DFT results

2H-tungsten ditelluride; LDA+SOC (remark: doubtful); hole effective mass (harmonic mean over directions): 0.394 m₀
SnSiO4 [P2, #3]; DFT (r2SCAN) (remark: doubtful); hole effective mass (harmonic mean over directions): 5.545 m₀
LiCuCl2 [R-3m, #166], P = 9 GPa; r²SCAN+D3(BJ); hole effective mass (harmonic mean over directions): 1.409 m₀
calcium zirconate (CaZrO3) [Pnma, #62]; DFT-LDA; hole effective mass (harmonic mean over directions): 0.828 m₀